Computed values

With G0W0 from r2SCAN, we obtain for tetragonal Ti₂NbO₆ (space group P4₂/mnm) a band narrowing at EF from r2SCAN to G0W0 of 7 %, a width of the occupied bands in r²SCAN-based single-shot GW of 0.36 eV and a quasiparticle renormalization factor Z at EF from G₀W₀ on top of r²SCAN of 0.531.
Calculations on tetragonal Cs₃Sn₂I₇ (space group I4/mmm) with HSE06 hybrid DFT yield a computed min. direct gap of 1.09 eV.
With DFT (PBEsol), we obtain for monoclinic Sr₃AgZn (space group P2₁/m) an average volume per atom of 33.7 Å³/atom.
With r2SCAN meta-GGA, we obtain for cubic Ba₂TbWO₆ (space group Fm3̄m) an average volume per atom of 14.9 Å³/atom.
With Boltzmann equation in the hybrid HSE06+D3, we obtain for monoclinic tin sesquioxide (space group P2₁/c) (temperature: 300) a HSE06 lattice thermal conductivity κ_lat at room temperature, averaged over x, y and z of 9.4 W/mK, a HSE06-BTE phonon thermal conductivity at room temperature, minimised over all directions of 4.06 W/mK, a ratio of κL along the most conductive direction to that along the least conductive at room temperature (Boltzmann transport, HSE06) of 3.37, a phonon ⟨Γ/ω⟩ at room temperature (HSE06, BTE) of 0.99 % and a relative weight of the Wigner coherence term in κ_lat at room temperature (BTE with the HSE06 hybrid functional) of 2.51 %.
Calculations on trigonal ZnAl₂ (space group P3̄m1) with r2SCAN meta-GGA yield a fraction of the positive contribution to thermal expansion canceled by modes with negative Grüneisen parameters at room temperature (r2SCAN) of 0.00 % and a mean linear thermal expansion coefficient at room temperature within the full quasi-harmonic approximation (r2SCAN) of 22.6 10⁻⁶/K.
Calculations on tetragonal HfCd (space group P4/nmm) with r2SCAN+rVV10 yield a mass per unit volume of 11.55 g/cm³, an energy relative to competing phases of -12 meV per atom, an E_coh of 4.13 eV per atom and a density of states at the Fermi level of 0.51 per eV per atom.
Calculations on hexagonal Sc₄SiN₃ (space group P6₃/mmc) with r2SCAN meta-GGA yield an E_f of -1.78 eV per atom.
With G0W0 with the Wannier-Mott model (from r2SCAN), we obtain for BaSnS2 (space group P21/c) (remark: with the binding by the Wannier-Mott model) a lowest direct exciton energy (G0W0+BSE) of 2.80 eV.
With r2SCAN meta-GGA, we obtain for tetragonal NdPt₃B(1 1 0) (space group P4mm) a surface energy γ of 1.51 J/m2.
Calculations on tetragonal Cu₆TiO₈ (space group I422) with r2SCAN+U yield a Λ50 (r2SCAN+U phonon BTE, 300 K) of 39.6 nm and a 4-phonon to total scattering rate ratio τ_4ph⁻¹/τ_tot⁻¹ for heat-carrying modes (phonon BTE, r2SCAN+U, 300 K) of 5.1 %.
With harmonic phonons (r2SCAN+U, with PBEsol+U's Born charges), we obtain for rhombohedral GaCrO₃ (space group R3̄) (element: Ga) a minimum Γ-point optical phonon frequency using r2SCAN with a Hubbard U correction (imaginary modes negative) of 181 cm-1, a r2SCAN+U wavenumber of the highest optical mode at Γ excluding the non-analytical term of 701 cm-1, a minimum phonon frequency over cell-doubling q-points calculated with r2SCAN+U (negative values indicate imaginary modes) of 139 cm-1, a lowest phonon frequency ω_min in r2SCAN+U (negative if imaginary, otherwise set to 0) of 0 cm-1, a phonon ω_max (r2SCAN+U) of 725 cm-1 and a centroid of the r2SCAN+U phonon DOS of 407 cm-1.
With r2SCAN+U, we obtain for monoclinic KNiSbO₄(1 1 1) (space group Cm) a surface energy γ of 0.80 J/m2.
Calculations on cubic zinc rhodium oxide (space group Fd3̄m) (temperature: 300) with DFT (PBEsol) yield a κ_lat,c (300 K, BTE, PBEsol) of 45.29 W/mK.
With r2SCAN+U, we obtain for monoclinic Ba₂MgCoV₂F₁₄ (space group C2/c) (remark: without scattering by spins) an a-axis lattice thermal conductivity κ_lat at room temperature (r2SCAN+U, phonon BTE) of 0.79 W/mK, a b-axis κL at room temperature from the phonon BTE with r2SCAN+U of 1.19 W/mK, a c-axis lattice thermal conductivity at room temperature from the Boltzmann transport equation with r2SCAN+U of 1.24 W/mK, a largest eigenvalue of κ_lat (r2SCAN+U, phonon BTE, T = 300 K) of 1.25 W/mK and a κl,avg (300 K, isotopically pure, BTE, r²SCAN+U) of 1.07 W/mK.
Calculations on orthorhombic LaAg₄Ga₂(1 3 1) (space group Cmmm) with DFT (PBEsol) yield a surface energy γ of 1.07 J/m2.